Computed values

According to r²SCAN+rVV10, cubic C(100) grown on Rh(100) (remark: an idealized interface; this method failed its lab check) has an ion-clamped inverse interfacial capacitance C_i⁻¹ of -2.9 m²/F and an EOT increase with ions held fixed of -1.0 angstrom. At the r²SCAN+rVV10 level, hexagonal BN(0001) grown on Ir(111) (remark: an idealized interface; this method failed its lab check) shows an ion-clamped inverse interfacial capacitance C_i⁻¹ of -0.2 m²/F and an EOT increase with ions held fixed of -0.1 angstrom.